Calculated properties

Ag2 Ge1 Hg1 S1 Se2 Te1 in P1, no. 1
functional: PBEsol
cell volume per atom: 26.1 Å^3/atom

Cu5 Pt2 Zn1 in I4/mmm, no. 139
functional: LDA
DOS within ~0.2 eV of E<sub>F</sub>: 0.233 states/eV per atom

Ag1 Cu3 Lu1 Mg1 in R3m, no. 160, same cell size and shape as MgScCu<sub>3</sub>Ag
functional: r2SCAN
DOS within ~0.2 eV of E<sub>F</sub>: 0.465 states/eV per atom

KCo2P2 in I4/mmm
functional: SevenNet-l3i5 (machine-learned potential)
remark: without LO-TO splitting
highest phonon wavenumber at q = 0 (without LO–TO splitting): 385 cm^-1

F1 Ti1 in R-3m, no. 166, 6 GPa
functional: HISS
DOS within ~0.2 eV of E<sub>F</sub>: 0.224 states/eV per atom
average Fermi velocity: 1.527 10⁵ m/s

TaAuAg in P4/nmm
functional: PBEsol
cell volume per atom: 17.0 Å^3/atom

Cl6 Li1 Rb2 Y1 in Fm-3m, no. 225
functional: HSE06+BSE
E<sub>b</sub> (lowest direct exciton): 1.635 eV
lowest bright exciton energy: 5.251 eV
refractive index n at 589 nm with electron-hole interaction: 1.850

Ir1 O4 Pd1 in Cmmm, no. 65, (001)-plane biaxial strain: +0.75%
functional: AM05
DOS within ~0.2 eV of E<sub>F</sub>: 0.824 states/eV per atom
maximum atom-resolved spin moment: 0.000 μ_B